DFT results

According to r2SCAN + Boltzmann transport with a constant relaxation time, monoclinic La2C2Cl (C2/c, no. 15) (r²SCAN geometry, b < c < a setting) (remark: this method missed its lab check on Hall coefficients for a constant mean free path; the mean Hall coefficient's sign depends on the scattering that is assumed; so anisotropic that a polycrystal's value can lie far from the mean; numerically unsure, as it hardly conducts in one direction) has an orientation-averaged normal Hall coefficient at 295 K (low field, negative for n-type conduction) of -7.41 ×10⁻¹⁰ m³/C.
According to GGA-PBEsol, non-polar orthorhombic HfO2 (space group Pbcn) doped with 6.25 cat.% Al and charge-balanced by oxygen vacancies on 1.56% of oxygen sites (in-plane lattice fixed to the polar phase's (001) plane at -1% biaxial strain, most stable orientation of this phase, one Hf30Al2O63 special quasirandom structure) (remark: not checked against measurements) has a shortest edge length of the pseudo-cubic unit cell of 4.948 angstrom, an intermediate pseudocubic lattice parameter of 5.167 angstrom and a longest pseudocubic axis of 5.608 angstrom.
At the rev-vdW-DF2 level, adsorbed Ru(C2H5)F4 on Ru(0001) shows a d_C–C of the adsorbed species of 1.52 angstrom and a d_max(Ru-F) within the adsorbate of 2.30 angstrom.
At the CCSD(T)//ωB97X-D3(BJ) level, the gas-phase dissociative electron attachment e⁻ + RhMe(CO)3 → Rh(CO)3⁻ + CH3 (remark: not checked against measurements) shows a thermochemical onset at 0 K of 0.10 eV.